We ran r2SCAN+rVV10 on the Mo(110) (Im-3m)/GeSb2Te4(0001) (R-3m) interface and found that its shortest distance across is 2.69 Å and its interface dipole is 0.197 eV.